First-principles data

DFT-LDA predicts that NaRhTe2 [R-3m] has a c33 of 48.17 GPa, a c44 of 17.51 GPa, a Poisson's ratio ν_H in the Hill approximation of 0.292, a longitudinal sound velocity v_l (polycrystalline) of 3.463 km s⁻¹, a speed of sound (shear waves, polycrystal) of 1.878 km s⁻¹ and a Debye temperature from elastic constants of 216.1 K.